Calculated properties

TlCuNpBr₆ in #163; r2SCAN+U+rVV10; saturation magnetisation μ_0M_s 0.12 T
K₂AcPu₃O₁₂ in #12; r2SCAN+U; saturation magnetisation μ_0M_s 0.11 T